| Formula | Space group | Case | Functional | Remark | Result |
|---|---|---|---|---|---|
| orthorhombic ReAl6 | No. 63 | V_AlV_Re | r²SCAN + transition-state theory with r²SCAN vibrations | this method missed its lab check on diffusion in compounds; a lower path may exist; may depend on the cell's size; uses lower magnetic states in which it wasn't relaxed | log10 of the defect's own diffusion coefficient in cm²/s at 300 °C (along a) -32.2 |
| TiN | Fm-3m | interstitial Na | r2SCAN | not checked against measurements | solution energy (against bulk Na) 9.87 eV |
| SiBr2I2 adsorbed on Si-terminated TiSi(210) (axes b < c < a) | - | - | optB88-vdW//rev-vdW-DF2 | the same calculation in rev-vdW-DF2 missed its lab check on binding energies; an adsorbate has partly split; some starts fell apart, so it may be short-lived | harmonic free energy of adsorption at 10 Pa (200 °C) -0.93 eV; harmonic free energy of adsorption at 10 Pa (300 °C) -0.66 eV; harmonic free energy of adsorption at 10 Pa (400 °C) -0.40 eV |
| In on Sn's site in free-standing monolayer SnSe (puckered) | - | - | rev-vdW-DF2 | - | most stable charge with Fermi level in mid gap -1 e |
| gas-phase negative ion formation via e⁻ + RhI(CO)2 → Rh(CO)2⁻ + I | - | - | B2GP-PLYP-D3(BJ)//ωB97X-D3(BJ) | not checked against measurements | thermochemical threshold energy at 0 K 0.15 eV |
| appearance of Br⁺ from gaseous BHBr under electron impact (co-products: BH + 2 e⁻) | - | - | CCSD(T)//ωB97X-D3(BJ) | not checked against measurements | thermochemical threshold energy at 0 K 15.16 eV |
| gas-phase reaction RuF6 → RuF5 + F | - | - | ωB97M(2)//PBE0-D3(BJ) | not checked against measurements | bond dissociation enthalpy at 298 K 190.3 kJ/mol |
| interstitial vanadium inside the layer in free-standing monolayer 2H-WSe2 | - | - | rev-vdW-DF2 | the same atoms are lower as another defect; not checked against measurements | binding energy of the free neutral atom to the sheet (positive if bound) 2.16 eV |
| AlN(10-10) with NH2 and H coadsorbed one per site on all first-layer Al and N atoms respectively | - | band of the symmetric N-H stretch of weakly hydrogen-bonded NH2 bonded to Al (2 modes per cell) at the reacting site before the step N-H* + SiMe3(NMe2) → N-SiMe3* + HNMe2, 0.9 nm² per periodic cell | PBEsol | - | harmonic wavenumber (intensity-weighted mean) 3311 cm-1 |
| OH-terminated amorphous HfO2 (6.7 OH nm⁻²) | - | reaction iPrOH → OiPr* + H* (by O-H scission; iPrOH = isopropanol), 10 Pa gas pressure, 1.19 nm² cell | transition-state theory on optB88-vdW//r²SCAN+rVV10 | r2SCAN+rVV10 missed its lab check on sticking probabilities; one patch of a glass that a learned potential made; the product can fall back, so it assumes a further step that takes 1 s; with estimated vibrations | log10 of the net rate per site in s⁻¹, ignoring competing reactions (150 °C) -1.3; log10 of the net rate per site in s⁻¹, ignoring competing reactions (250 °C) -2.9; log10 of the net rate per site in s⁻¹, ignoring competing reactions (350 °C) -4.6; log10 of the net rate per site in s⁻¹, ignoring competing reactions (450 °C) -5.8 |
| gaseous (cyclopentadienyl)tris(dimethylamido)hafnium (HfCp(NMe2)3) | - | Hf atom (bonded to 3 N and 5 C), isolated-molecule calculation | r²SCAN on r²SCAN+rVV10 geometries | - | Bader charge of Hf (ground state) 2.28 e; Bader charge of Hf (with the core hole, counting its charge) 2.24 e |
| Ni(CH2CHCH2)Cp adsorbed on Ni-terminated δ-Ni2Si(100) (axes b < a < c) | - | - | optB88-vdW//rev-vdW-DF2 | the same calculation in rev-vdW-DF2 missed its lab check | formation energy (against Ni(CH2CHCH2)Cp(g)) -3.10 eV; formation energy (against Ni(s), CH4(g) and H2(g)) 6.70 eV |